Zr-O cleavage by aqueous HO<sub>2</sub>⁻ (O-O bond preserved) in a Zr(OH)<sub>3</sub>-OZr(OH)<sub>3</sub> cluster representing ZrO<sub>2</sub> (1 M etchant, 3 more waters treated explicitly, bond from the metal to the incoming group forms first) was studied in ωB97M-V/SMD//B3LYP-D4 (remark: this method missed its lab check; the metal has fewer neighbors than in many solids, so may react far more easily than its film; the metal may hold too few waters; ωB97M-V's barriers on metals are below measured ones; forms with a further bridge, which can be much lower, were left out), where its Gibbs energy barrier at 25 °C (largest rise from the reactants or any minimum reached first) equals 51.6 kJ/mol and its log10 of the Eyring rate per bond in s⁻¹ (25 °C, 1 mol/L of etchant) equals 3.8. the aqueous cleavage of the Si-N bond of Si(NH2)2-NH in the ring Si(NH2)2NH(SiH2NH) (a cluster model of silicon nitride) by F⁻ (3 additional explicit water molecules, 1 M etchant, associative mechanism) was studied in r²SCAN-D4/SMD//B3LYP-D4 (remark: this method missed its lab check; ωB97M-V's Si-N barriers are far below those from measured etch rates), where its Gibbs energy barrier at 25 °C (largest rise from the reactants or any minimum reached first) equals 49.5 kJ/mol and its log10 of the Eyring rate per bond in s⁻¹ (25 °C, 1 mol/L of etchant) equals 4.1. Within ωB97M-V/C-PCM//B3LYP-D4, water-induced Ga–As bond scission in aqueous Ga(OH)<sub>2</sub>(H<sub>2</sub>O)-AsH<sub>2</sub> (a molecular model of GaAs) (neat H₂O, hydrolytic route, 2 added explicit H₂O) (remark: this method missed its lab check; the metal has fewer neighbors than in many solids, so may react far more easily than its film; the metal may hold too few waters; ωB97M-V's barriers on metals are below measured ones) is found to have a Gibbs energy barrier at 25 °C (largest rise from the reactants or any minimum reached first) of 91.6 kJ/mol and a log10 of the Eyring rate per bond in s⁻¹ (25 °C, in pure water) of -3.3. Within PBE0-D3(BJ)/SMD//B3LYP-D4, Si-N acid hydrolysis in SiH<sub>3</sub>-NHSiH<sub>3</sub> (cluster model of H-rich nitride or polysilazane, etchant: H<sub>3</sub>O⁺, solvent: water) (3 additional explicit water molecules, 1 M etchant, associative mechanism) (remark: this method missed its lab check; rough, as its top isn't a saddle; ωB97M-V's Si-N barriers are far below those from measured etch rates) is found to have a Gibbs energy barrier at 25 °C (largest rise from the reactants or any minimum reached first) of 38.2 kJ/mol and a log10 of the Eyring rate per bond in s⁻¹ (25 °C, 1 mol/L of etchant) of 6.1. Within ωB97M-V/C-PCM//B3LYP-D4, the aqueous reaction Si(NH<sub>2</sub>)(OH)<sub>2</sub>-NHSiH<sub>3</sub> + HF<sub>2</sub>⁻ (Si–N scission, SiN_x cluster model) (3 additional explicit water molecules, 1 M etchant, associative mechanism) (remark: this method missed its lab check; probably overstates the barrier, as another protonated group would leave first; ωB97M-V's Si-N barriers are far below those from measured etch rates) is found to have a Gibbs energy barrier at 25 °C (largest rise from the reactants or any minimum reached first) of 59.3 kJ/mol and a log10 of the Eyring rate per bond in s⁻¹ (25 °C, 1 mol/L of etchant) of 2.4. Within r²SCAN-D4/SMD//B3LYP-D4, the aqueous cleavage of the Si-H bond of Si-H on the dimer of a nine-atom cage cut from Si(100) and capped with H (a cluster model of silicon) by HF (3 additional explicit water molecules, 1 M etchant, direct pathway without adduct formation) (remark: this method missed its lab check) is found to have a Gibbs energy barrier at 25 °C (largest rise from the reactants or any minimum reached first) of 103.4 kJ/mol and a log10 of the Eyring rate per bond in s⁻¹ (25 °C, 1 mol/L of etchant) of -5.3. Si–N bond cleavage in Si(NH<sub>2</sub>)<sub>3</sub>-NHBH<sub>2</sub> (a cluster model of SiBN) by HF in aqueous solution (3 additional explicit water molecules, 1 M etchant, associative mechanism) was studied in PBE0-D3(BJ)/SMD//B3LYP-D4 (remark: this method missed its lab check; probably overstates the barrier, as another protonated group would leave first; ωB97M-V's Si-N barriers are far below those from measured etch rates), where its Gibbs energy barrier at 25 °C (largest rise from the reactants or any minimum reached first, even off the path) equals 95.2 kJ/mol and its log10 of the Eyring rate per bond in s⁻¹ (25 °C, 1 mol/L of etchant) equals -3.9. Within ωB97M-V/SMD//B3LYP-D4, the aqueous cleavage of the Ge-S bond of Ge(OH)3-SGeH3 (a cluster model of sulfur-passivated germanium) by H3PO4 (3 additional explicit water molecules, 1 M etchant, associative mechanism) (remark: this method missed its lab check) is found to have a Gibbs energy barrier at 25 °C (largest rise from the reactants or any minimum reached first) of 85.2 kJ/mol, a log10 of the Eyring rate per bond in s⁻¹ (25 °C, 1 mol/L of etchant) of -2.1 and a log10 of the second-order Eyring rate constant per bond in L mol⁻¹ s⁻¹ (25 °C, dilute limit) of -2.1.